First-principles data

r2SCAN meta-GGA gives BF7Sn2 [#62] a mass density of 3.93 g/cm³, an energy above the convex hull of competing phases of -11 meV per atom and a cohesive energy Ec of 4.59 eV/atom.
r2SCAN+rVV10 gives Hg2PdSb2F18 [P-3] a mass density of 5.75 g/cm³, an energy above the convex hull of competing phases of 4 meV per atom and a cohesive energy Ec of 3.26 eV/atom.
r2SCAN+rVV10 gives MgO6PbTe [#163] a mass density of 6.97 g/cm³, an energy above the convex hull of competing phases of 64 meV per atom and a cohesive energy Ec of 4.23 eV/atom.
r2SCAN meta-GGA predicts that Ca7Ge6Zn4 [#65] has a mass density of 4.06 g/cm³, an energy above the convex hull of competing phases of 34 meV per atom, a cohesive energy Ec of 3.20 eV/atom and an electronic density of states at the Fermi level N(EF) of 0.25 per eV per atom.
Experimentally, MoC (phase not stated) has a density of 8.88 g/cm³ (X-ray). r2SCAN meta-GGA predicts that molybdenum monocarbide [#69] (ISPIN = 1) has a mass density of 8.34 g/cm³, a cohesive energy Ec of 6.52 eV/atom and an electronic density of states at the Fermi level N(EF) of 0.454 per eV per atom.
r2SCAN meta-GGA predicts that Al5Cu2Li3S10 [#122] has a mass density of 2.63 g/cm³, an energy above the convex hull of competing phases of 7 meV per atom and a cohesive energy Ec of 4.26 eV/atom.
r2SCAN meta-GGA predicts that CuNSZr [#166] has a mass density of 5.85 g/cm³ and a cohesive energy Ec of 5.61 eV/atom.
r2SCAN meta-GGA predicts that BaRu4Sc5 [#129] has a mass density of 5.44 g/cm³, an energy above the convex hull of competing phases of 48 meV per atom, a cohesive energy Ec of 5.20 eV/atom and an electronic density of states at the Fermi level N(EF) of 0.74 per eV per atom.
r2SCAN meta-GGA predicts that Ta5Nb4Mo3B4C8 [Amm2] has a mass density of 10.71 g/cm³, an energy above the convex hull of competing phases of 11 meV per atom, a cohesive energy Ec of 7.68 eV/atom and an electronic density of states at the Fermi level N(EF) of 0.24 per eV per atom.
r2SCAN meta-GGA predicts that GdGe38NaS32Se8 [#1] has a mass density of 4.19 g/cm³, an energy above the convex hull of competing phases of 70 meV per atom and a cohesive energy Ec of 3.65 eV/atom.
r2SCAN meta-GGA predicts that Cs2IrLa4Si11 [#187] has a mass density of 4.97 g/cm³, an energy above the convex hull of competing phases of 92 meV per atom, a cohesive energy Ec of 4.74 eV/atom and an electronic density of states at the Fermi level N(EF) of 0.16 per eV per atom.
r2SCAN meta-GGA gives Ga2TaZn [#119] a mass density of 10.36 g/cm³, a cohesive energy Ec of 3.94 eV/atom and an electronic density of states at the Fermi level N(EF) of 0.261 per eV per atom.
r2SCAN+D4 gives BiLaSe4 [#129] a mass density of 7.32 g/cm³, an energy above the convex hull of competing phases of 95 meV per atom and an electronic density of states at the Fermi level N(EF) of 0.15 per eV per atom.
As measured, VN (NaCl type, Fm-3m) has a cohesive energy of 6.34 eV per atom. As measured, VN (cubic, Fm-3m) has a density of 6.11 g/cm³. r2SCAN meta-GGA gives vanadium mononitride [#194] a mass density of 6.38 g/cm³, an energy above the convex hull of competing phases of 101 meV per atom, a cohesive energy Ec of 5.98 eV/atom and an electronic density of states at the Fermi level N(EF) of 0.31 per eV per atom.
r2SCAN meta-GGA gives Zr4CdAl3C5Bi2 [P-6m2] a mass density of 6.93 g/cm³, a cohesive energy Ec of 5.72 eV/atom and an electronic density of states at the Fermi level N(EF) of 0.186 per eV per atom.
In experiments on GeTe (R3m), the density is 6.2 g/cm³ (rhombohedral, low-temperature, experimental density) and the cohesive energy is 589 kJ/mol, or 3.05 eV per atom (heats of formation). r2SCAN+rVV10 predicts that alpha-germanium monotelluride has a mass density of 6.12 g/cm³ and a cohesive energy Ec of 3.33 eV/atom.
r2SCAN meta-GGA predicts that NiScSi2Ti [#12] has a mass density of 4.63 g/cm³, an energy above the convex hull of competing phases of 30 meV per atom, a cohesive energy Ec of 5.38 eV/atom and an electronic density of states at the Fermi level N(EF) of 0.45 per eV per atom.
r2SCAN meta-GGA gives Ag7GdHgSe8Sn3Te4 [#1] a mass density of 6.08 g/cm³, an energy above the convex hull of competing phases of 69 meV per atom and a cohesive energy Ec of 3.03 eV/atom.
r2SCAN meta-GGA gives InSr4 [#57] a mass density of 3.21 g/cm³, an energy above the convex hull of competing phases of 55 meV per atom, a cohesive energy Ec of 2.14 eV/atom and an electronic density of states at the Fermi level N(EF) of 0.57 per eV per atom.
r2SCAN+rVV10 gives Sb3Se3Te [#217] a mass density of 5.93 g/cm³, an energy above the convex hull of competing phases of 90 meV per atom, a cohesive energy Ec of 2.86 eV/atom and an electronic density of states at the Fermi level N(EF) of 0.31 per eV per atom.
r2SCAN meta-GGA predicts that Ti3V2N6 [P21/m] has a mass density of 4.89 g/cm³, an energy above the convex hull of competing phases of 184 meV per atom, a cohesive energy Ec of 6.13 eV/atom and an electronic density of states at the Fermi level N(EF) of 0.33 per eV per atom.
r2SCAN meta-GGA predicts that Cu2MoNi4Tl [#119] has a mass density of 9.96 g/cm³, an energy above the convex hull of competing phases of 89 meV per atom, a cohesive energy Ec of 4.20 eV/atom and an electronic density of states at the Fermi level N(EF) of 0.77 per eV per atom.
r2SCAN+rVV10 predicts that BiSe2Ta [#187] has a mass density of 9.51 g/cm³, an energy above the convex hull of competing phases of 34 meV per atom, a cohesive energy Ec of 4.74 eV/atom and an electronic density of states at the Fermi level N(EF) of 0.28 per eV per atom.
DFT (PBEsol) predicts that C6Ga3Hf10PbSn [#156] has a mass density of 11.77 g/cm³, an energy above the convex hull of competing phases of 36 meV per atom and an electronic density of states at the Fermi level N(EF) of 0.23 per eV per atom.
r2SCAN meta-GGA gives Hf2Al4Si2C7 [R-3m] a mass density of 5.86 g/cm³, an energy above the convex hull of competing phases of 65 meV per atom, a cohesive energy Ec of 6.40 eV/atom and an electronic density of states at the Fermi level N(EF) of 0.14 per eV per atom.
r2SCAN meta-GGA gives Pb2WO5 [C2/m] a mass density of 7.98 g/cm³, an energy above the convex hull of competing phases of 5 meV per atom and a cohesive energy Ec of 5.35 eV/atom.
r2SCAN+U predicts that AlO8Ti3 [#12] has a mass density of 3.70 g/cm³, an energy above the convex hull of competing phases of 109 meV per atom and an electronic density of states at the Fermi level N(EF) of 0.03 per eV per atom.
r2SCAN meta-GGA gives F15K8Tl3Zn2 [#107] a mass density of 4.45 g/cm³ and a cohesive energy Ec of 3.69 eV/atom.
r2SCAN meta-GGA predicts that Nb2Ni5P3S2Si3 [#156] has a mass density of 5.53 g/cm³, an energy above the convex hull of competing phases of 54 meV per atom, a cohesive energy Ec of 5.09 eV/atom and an electronic density of states at the Fermi level N(EF) of 0.45 per eV per atom.
r2SCAN meta-GGA gives InMgN18Si16Ti36 [#187] a mass density of 4.76 g/cm³, an energy above the convex hull of competing phases of 78 meV per atom, a cohesive energy Ec of 5.92 eV/atom and an electronic density of states at the Fermi level N(EF) of 0.36 per eV per atom.
r2SCAN meta-GGA predicts that AgHgK3Sb2 [#7] has a mass density of 4.01 g/cm³, an energy above the convex hull of competing phases of 52 meV per atom and a cohesive energy Ec of 2.01 eV/atom.
r2SCAN+rVV10 predicts that Sr4SiTeSe [Cc] has a mass density of 4.32 g/cm³, an energy above the convex hull of competing phases of 64 meV per atom and a cohesive energy Ec of 3.95 eV/atom.